Rh₂Ir (space group I4₁/amd) by r2SCAN, for the best-conducting or the mean polarisation -> Epl of the lowest plasmon mode (best-conducting or average polarization) 9.23 eV